Calculated properties

Mo$_{3}$PtS$_{4}$Te$_{4}$ (No. 160) by MACE-MPA-0 (machine-learned potential) → compression modulus 54 GPa
Ca$_{2}$ScAgS$_{4}$ (No. 10), uniaxial strain ∥ [100]: -1.2% by DFT-PBEsol (remark: doubtful) → m$_{e}$* 0.54 m₀